Computed values

formula  system  theory  remark  result
α-cristobalite SiO2(101) with 4.9 single silanols per nm²  etch step (*O)3Si(CH3) + HCl(g) → (*O)3SiCl + CH4(g) (HCl replacing CH3), 1.63 nm² cell  transition-state theory on rev-vdW-DF2//r2SCAN+rVV10  r2SCAN+rVV10 missed its lab check on barriers  log10 of the rate of crossing the barrier in s⁻¹ (from the gas at 1 Torr, per free site, 25 °C) -24.9; log10 of the rate of crossing the barrier in s⁻¹ (from the gas at 1 Torr, per free site, 250 °C) -13.0; log10 of the rate of crossing the barrier in s⁻¹ (from the gas at 1 Torr, per free site, 600 °C) -6.6; log10 of the rate constant of crossing the barrier in s⁻¹ (from the adsorbed state, 25 °C) -20.6; log10 of the rate constant of crossing the barrier in s⁻¹ (from the adsorbed state, 250 °C) -6.4; log10 of the rate constant of crossing the barrier in s⁻¹ (from the adsorbed state, 600 °C) 1.2
Si(100)-(2×1):H with one H per dimer atom  etch step (*Si)2(*SiH)SiF + HF(g) → (*Si)(*SiH)SiF2 + *SiH (HF breaking the Si-Si back bond; biaxially strained by +2%), supercell cross-section 1.23 nm²  transition-state theory on RPBE//r2SCAN+rVV10  r2SCAN+rVV10 missed its lab check on barriers  log10 of the rate of crossing the barrier in s⁻¹ (from the gas at 1 Torr, per free site, 25 °C) -20.6; log10 of the rate of crossing the barrier in s⁻¹ (from the gas at 1 Torr, per free site, 250 °C) -10.5; log10 of the rate of crossing the barrier in s⁻¹ (from the gas at 1 Torr, per free site, 600 °C) -5.0